- γ-molybdenum monocarbide in P-6m2, substitutional Pb on the Mo site (Pb_Mo), substituted fraction x = 1/18: SevenNet-l3i5 (machine-learned potential) substitutional energy 7.24 eV
- MoVS3Se in Pmm2, substitutional P on the S site (P_S) (site 2 of 3), substituted fraction x = 1/12: r2SCAN+D3(BJ) substitutional energy 1.87 eV
- Ga2AlBAs4 in Cm, substitutional C on the As site (C_As) (site 1 of 4), substituted fraction x = 1/36: DFT (r2SCAN) (remark: doubtful) substitutional energy 1.67 eV
- cesium pentafluoroaluminate (Cs2AlF5) in P4/mmm, substitutional Ga on the Al site (Ga_Al), substituted fraction x = 1/4: N12 substitutional energy 3.36 eV
- wolframite-type indium niobate, substitutional Bi on the In site (Bi_In), substituted fraction x = 1/4: DFT (r2SCAN) substitutional energy 1.69 eV
- B2 MnPd in Pm-3m, Li substituting for Pd, 1 in 16: MACE-MPA-0 (machine-learned potential) substitutional energy 1.04 eV
- Rh2In2Sn in P4/mbm, substitutional Si on the Sn site (Si_Sn), substituted fraction x = 1/6: r2SCAN+D3(BJ)-ATM substitutional energy -0.08 eV
- Fe3PdNi4 in Pmma, Co substituting for Fe (site 3 of 3), 1 in 12: PET-OMat-S (machine-learned potential) substitutional energy 0.20 eV
- Ba4Ta2O9 in P63/m, Pb substituting for Ta, 1 in 4: BEEF-vdW substitutional energy 9.48 eV
- Ti2Mo3Si4 in P2_1/c, substitutional Ge on the Si site (Ge_Si) (next to 4 Mo, 1 Si and 4 Ti), substituted fraction x = 1/16: PET-OMat-S (machine-learned potential) substitutional energy 0.55 eV
- Cs4HCl2Br in P2/m, Rb substituting for Cs (next to 2 Br, 3 Cl and 1 H), 1 in 16: DFT-PBEsol substitutional energy 0.07 eV
- Zr3IrRhAuZn3 in P3, Fe substituting for Ir, 1 in 6: hybrid DFT (HSE06) (remark: doubtful: it includes the strain energy of another functional's geometry) substitutional energy 3.13 eV